formula; symmetry; system; method; result
CaYNiGa3; Cm, No. 8; -; r2SCAN meta-GGA; "density 5.67 g/cm³; energy above competing phases 53 meV/atom; cohesive energy 3.83 eV/atom; states at Fermi level 0.53 per eV per atom"
IrPd12Pt12Cu7; P4/mmm, No. 123; -; r2SCAN meta-GGA; "density 15.39 g/cm³; energy above competing phases 22 meV/atom; states at Fermi level 0.98 per eV per atom"
KCo5O8; P21/m, No. 11; NM calculation; r2SCAN+U; density 5.20 g/cm³
HfTa2VPbB4; Immm; -; r2SCAN meta-GGA; "density 11.83 g/cm³; energy above competing phases 94 meV/atom; cohesive energy 6.78 eV/atom; states at Fermi level 0.28 per eV per atom"